First-principles data

Ti4CuGa in Cmmm was studied in r2SCAN, where its hyperbolic window width equals 0.00 eV and its average interband dielectric loss factor ε″ over the 800–2500 nm band equals 26.
Ti3Ta4Nb4 in C2/m was studied in r2SCAN, where its hyperbolic window width equals 0.00 eV and its average interband dielectric loss factor ε″ over the 800–2500 nm band equals 53.
Within r2SCAN, In8Bi in I4/mmm is found to have a hyperbolic window width of 0.00 eV and an average interband dielectric loss factor ε″ over the 800–2500 nm band of 86.
TbNi3Ga2 in P6/mmm was studied in r2SCAN, where its hyperbolic window width equals 0.00 eV and its average interband dielectric loss factor ε″ over the 800–2500 nm band equals 37.